| formula | symmetry | theory | formation energy from the elements [eV atom⁻¹] |
|---|---|---|---|
| intermetallic Sc5Ag4Al | P4/mmm | HSE | -0.34 |
| Sn2BiSbTe5 | Cmc2_1 | PET-OMat-S (machine-learned potential) | -0.15 |